a regular As-As bond near the interface of Al2O3 on As-terminated GaAs(001), 1.0 Å into the GaAs from interface 1, the upper As-terminated (001) face of GaAs against Al2O3 / HSE06 hybrid DFT (remark: one site in one model; shallow levels aren't counted) / stable charge across the gap of GaAs 0.00 e